| Formula | System | Theory | Remark | Result |
|---|---|---|---|---|
| *SiF₂I₂ → *SiFI₂ + *F on the Ni/Si-terminated NiSi(111) facet | - | rev-vdW-DF2 | not checked against measurements | reaction energy (each species adsorbed separately) -1.45 eV |
| Cl atom transfer from adsorbed SiClN(CH₃)₂ to the Si-terminated NbSi₂(10-12) surface, leaving SiN(CH₃)₂* | - | optB88-vdW//rev-vdW-DF2 | not checked against measurements | reaction energy (each species adsorbed separately) -0.27 eV |
| amorphous Si₃N₄ surface with 4.3 NH₂ nm⁻² and 4.3 NH nm⁻² | reaction N-H* + HfCp(NMe2)3 → N-Hf(C5H5)(NMe2)2* + HNMe2 (HfCp(NMe2)3 = (cyclopentadienyl)tris(dimethylamido)hafnium) at a full inhibitor layer of methanesulfonic acid (bound by MeSO3H + NH2* → CH3SO3* + NH3; 3.4 per nm²), less one molecule per cell,, A = 1.16 nm² per cell | rev-vdW-DF2//r2SCAN+rVV10 | not checked against measurements; a spectator ligand has slipped on or left its metal; its edge-sharing tetrahedra may be unusually reactive; one patch of a glass that a learned potential made; the slab has a lower form | reaction energy (from the separated reactants to the adsorbed products) 1.19 eV |
| *HN(CH₃)₂ → *N(CH₃)₂ + *H on the N/Ti-terminated TiN(100) facet | - | r2SCAN+rVV10//rev-vdW-DF2 | not checked against measurements | reaction energy (each species adsorbed separately) 0.45 eV |